Simulation summary

EAM (force field) gives a (110)-oriented surface of Fe2CoNi in P4/mmm (3.4 Å slab) a surface energy per unit area of 1.8 J m-2.

PET-MAD-S 1.6 (machine-learned potential) gives the neutral C_Si defect in TaSiC2 in R3m (28 atoms per supercell, pure elements as reference) an energy of formation of 4.8 eV.

MACE-MPA-0 (machine-learned potential) predicts that ordered Ta0.75Nb0.25 in Fm-3m has an arithmetic mean of the Voigt and Reuss shear moduli of 29.08 GPa, an E_Hill of 82.92 GPa, a maximum zone-centre vibrational frequency of the computational cell of 171.0 1/cm, a ΔH_mix from the Im-3m end members Nb and Ta of -3.564 meV per atom, an isotropic Poisson ratio (VRH) of 0.425 and a polycrystalline longitudinal elastic wave velocity v_l of 3.940 km/s.

HSEsol gives a 2D form of ordered GaSe0.5S0.5 in P-3m1 (3 layers thick) a calculated VBM–CBM gap of 2.3 eV.

PET-OMat-S (machine-learned potential) predicts that the neutral Ni_Sb defect in YNiSb in F-43m (24 atoms per supercell, pure elements as reference) has an energy of formation of 3.5 eV.

SevenNet-l3i5 (machine-learned potential) gives ordered Mg2.5Zn0.5SiO5 in C2/m a formation energy from the elements of -2.6 eV/atom.

DFT (LDA) predicts that a 2D form of ordered In0.5Ga0.5S0.5Se0.5 in R3m (2 layers thick) (remark: doubtful) has an IP of 5.9 eV.

HSE06@PBE predicts that a (100)-oriented surface of ordered In0.5Ga0.5Se0.5Te0.5 in C2 (8.4 Å slab) has an IP of 5.2 eV.

DFT-PBEsol predicts that a (110)-oriented surface of RuCo3Ni2 in Pmmm (8.1 Å slab) has a surface energy per unit area of 2.4 J m-2.

PW91 gives the neutral V_C defect (site 5 of 5) in ordered Sn0.2Si0.8C in R3m (30 atoms per supercell, pure elements as reference) (remark: doubtful: it includes the strain energy of another functional's geometry) an energy of formation of 0.1 eV.

PBE+D3(BJ) predicts that TiRhCl6 in C2 has a volume per atom of 22 Å3/atom.

DFT-r2SCAN gives the Pb_Ti defect (next to 6 C) in Ti2CN in R-3m (6.25% Pb substitution) an average DOS within approximately ±0.4 eV of the Fermi level of 0.312 states/eV per atom.